Calculated properties

r²SCAN predicts that cubic indium digermanate has a density of 7.00 g/cm³, an energy above competing phases of -8 meV/atom and a cohesive energy of 4.79 eV/atom.